Simulation summary

rSCAN predicts that GaAlNP (space group P3m1) (uniaxial [11-20] strain of -2.25%, laterally clamped) has an elastic strain energy of 5.184 meV per atom and a σ (uniaxial, tension positive) of -5.003 GPa.
r²SCAN gives NaLiAu2F8 (space group C2/m) (under biaxial strain of +3.6% in the (001) plane, other dimensions fixed) an elastic strain energy of 9.276 meV per atom and a mean in-plane stress σ∥ (positive = tensile) of 2.608 GPa.
TM predicts that Al3InSe4 (space group Pm-3m) (uniaxial strain ∥ [110]: +1.6%) has an elastic strain energy of 0.523 meV per atom and a σ (uniaxial, tension positive) of 0.413 GPa.
DFT-LDA predicts that Sn3Si2Ge (space group Imm2) ((001) biaxial strain, ε = -1%) has an elastic strain energy of 1.938 meV per atom and a mean in-plane stress σ∥ (positive = tensile) of -1.187 GPa.
GGA-PBEsol predicts that monoclinic ZnWO4 (uniaxial strain ∥ [010]: +2%) has an elastic strain energy of 1.787 meV per atom and a σ (uniaxial, tension positive) of 2.561 GPa.
mBEEF gives zinc-blende BP ([110], [001] shear strain component = +1.5%) an elastic strain energy of 1.657 meV per atom and a shear component of the stress tensor of 3.072 GPa.
HISS predicts that hexagonal FeGe (space group P6/mmm) (-1.5% biaxial strain in the (10-10) plane) (remark: doubtful) has an elastic strain energy of 4.876 meV per atom and a mean in-plane stress σ∥ (positive = tensile) of -3.537 GPa.
r²SCAN+D3(BJ) predicts that BiSb3S4Te2 (space group Cm) (uniaxial strain ∥ [010]: -2%) has an elastic strain energy of 2.558 meV per atom and a σ (uniaxial, tension positive) of -1.522 GPa.